First-principles data

- TaMoS3Te (P3m1): rVV10 minimum optical phonon frequency ω_min at the Γ point (imaginary modes negative) 22.27 cm^-1
- CdSc2SeTe3 (P1): r2SCAN mass density 4.430 g cm⁻³, average nearest-neighbor distance 2.686 angstrom, unit cell dimension a 6.252 angstrom, b-axis lattice constant 6.346 angstrom, lattice constant c 7.674 angstrom, average nearest-neighbor distance at the 4-coordinate Cd site 2.808 angstrom
- RuAuO3 (Pmmm): LDA density of electronic states g(E) within roughly 0.2 eV on either side of the Fermi level 0.421 states/eV per atom
- Na2TeBr3Cl3 (Cm): MACE-MPA-0 (machine-learned potential) minimum optical phonon frequency ω_min at the Γ point (imaginary modes negative) -33.02 cm^-1
- Zn2GeO4 (I-42m): SevenNet-0+D3(BJ) (machine-learned potential) formation energy -1.59 eV per atom
- SrN6 (Fddd): LDA calculated band gap 3.65 eV
- orthorhombic CuTe: HSE06+D3(BJ) (remark: without LO-TO splitting) highest-frequency Γ mode without LO–TO splitting 220 cm^-1
- TiIrNiZn (I-4m2): PBEsol density of electronic states g(E) within roughly 0.2 eV on either side of the Fermi level 0.380 states/eV per atom, mean Fermi velocity ⟨vF⟩ 5.113 10⁵ m/s, modulus of rigidity (Hill average) 78.64 GPa, E_Hill 210.1 GPa, stiffness matrix element C11 267.9 GPa, stiffness matrix element C12 169.6 GPa